Calculated properties

Formula; Space group; Case; Theory; ML-potential diffusion barrier for interstitial copper along the most favourable path [eV]
V3Si2O8; P2_1/c; ion: Cu, by: interstitial, directions: 1; a learned potential (on structures that it relaxed and DFT didn't); 3.434
orthorhombic strontium plumbate; Pnma; ion: Cu, by: interstitial, directions: 1; a learned potential (on structures that it relaxed and DFT didn't); 0.469
CrFeLa2O6; P2_1/c; ion: Cu, by: interstitial, directions: 1; a learned potential (on structures that it relaxed and DFT didn't); 0.65
double perovskite barium indium tantalate; -; ion: Cu, by: interstitial, directions: 1; a learned potential (on structures that it relaxed and DFT didn't); 0.99
Mn2Mg11O13; Immm; ion: Cu, by: interstitial, directions: 1; a learned potential (on structures that it relaxed and DFT didn't); 0.189
CdVO3Cl; Pnma; ion: Cu, by: interstitial, directions: 1; a learned potential (on structures that it relaxed and DFT didn't); 0.163
VSrO3Cl; Pnma; ion: Cu, by: interstitial, directions: 1; a learned potential (on structures that it relaxed and DFT didn't); 0.274
calcium orthostannate; Pbam; ion: Cu, by: interstitial, directions: 1; a learned potential (on structures that it relaxed and DFT didn't); 0.384
HgLa2O4; C2/m; ion: Cu, by: interstitial, directions: 1; a learned potential (on structures that it relaxed and DFT didn't); 0.45
LaFeTeO6; P-31c; ion: Cu, by: interstitial, directions: 1; a learned potential (on structures that it relaxed and DFT didn't); 0.152